At the HSE level, SrGaB2S2O4 (P-1) shows an energy of formation of -1.83 eV/atom.
At the GGA-PBEsol level, Zr2PbO2 (I4/mmm) shows a volume of 16.0 Å³/atom.